{"compound": "HCOOH on Mo(321) with 7.2 preadsorbed Cl atoms per nm²", "system": "cell cross-section 1.11 nm^2", "method": "rev-vdW-DF2", "remark": "this method missed its lab check on clean surfaces; the layer rearranges into a higher form than its reference, and a lower one may exist", "adsorption energy (negative if bound) [eV]": -1.04, "change in adsorption energy from the clean surface (positive if weaker) [eV]": 0.72}
{"compound": "CF2 on the α-cristobalite SiO2(101) facet with 4.9 NH2 moieties per nm²", "system": "0.61 intact molecules per nm²", "method": "RPBE-D3//r²SCAN+rVV10", "remark": "not checked against measurements; the surface is metastable, as it has a lower form; at best metastable, as a reacted form is lower in r2SCAN+rVV10", "adsorption energy (negative if bound) [eV]": -0.37}
{"compound": "CHCOH adsorbed on Ir(100)", "method": "r²SCAN+rVV10//rev-vdW-DF2", "remark": "the same calculation in rev-vdW-DF2 missed its lab check", "adsorption energy (negative if bound) [eV]": -4.76, "formation energy (against CH4(g), H2O(g) and H2(g)) [eV]": 1.23}
{"compound": "GaMe3 adsorbed on fluorinated anatase TiO2(001), with 4.7 terminal F per nm²", "system": "0.78 intact molecules per nm²", "method": "HSE06-D3//r²SCAN+rVV10", "remark": "not checked against measurements; the real surface's reconstruction is left out", "adsorption energy (negative if bound) [eV]": -0.82}
{"compound": "Al(CH2CHCH2)(C2H5)2 adspecies on the Al termination of NiAl(100)", "method": "RPBE//rev-vdW-DF2", "remark": "the same calculation in rev-vdW-DF2 missed its lab check; some starts fell apart, so it may be short-lived", "adsorption energy (negative if bound) [eV]": -1.22, "formation energy (against Al(s), CH4(g) and H2(g)) [eV]": 5.73}
{"compound": "octafluorocyclobutane adsorbed on amorphous Al2O3 with 7.2 F per nm²", "system": "0.90 intact molecules per nm²", "method": "r²SCAN+rVV10", "remark": "not checked against measurements; one small patch, and a learned potential made the glass; the surface is metastable, as it has a lower form", "adsorption energy (negative if bound) [eV]": -0.60}
{"compound": "O2 adsorbed on the Ru(0001) surface precovered with 9.8 × 10^14 CO/cm²", "system": "cell cross-section 1.02 nm^2", "method": "rev-vdW-DF2", "remark": "this method missed its lab check on clean surfaces", "adsorption energy (negative if bound) [eV]": -1.87}
{"compound": "atomic Cl adsorbed on Si-terminated C54-TiSi2(111) precovered with 3.9 (Cp) per nm²", "system": "1.82 nm² cell", "method": "optB88-vdW//rev-vdW-DF2", "remark": "the same calculation in rev-vdW-DF2 missed its lab check on clean surfaces; the surface itself rearranges; the layer has a lower arrangement that the search missed", "adsorption energy (negative if bound) [eV]": -3.40}